DFT results

extra Au atom in OSG (SiCOH) with a methyl group on every Si, q = 0, mean over supercells
functional: PBEsol on r²SCAN geometries
remark: not checked against measurements; the glass is a bond-switching model; a saddle is unconfirmed; a lower path may be missing
overall barrier to travel 10 Å from the most stable position: 1.11 eV

interstitial Zn in amorphous La₂O₃, q = +2, mean over supercells
functional: HSE06 on r²SCAN geometries
remark: not checked against measurements; a learned potential made the glass
overall barrier to travel 10 Å from the most stable position: 2.17 eV